We ran r2SCAN+rVV10 on ZrGeTe3 [C2/m] and found that its shear modulus G is 13 GPa and its elastic modulus is 33 GPa.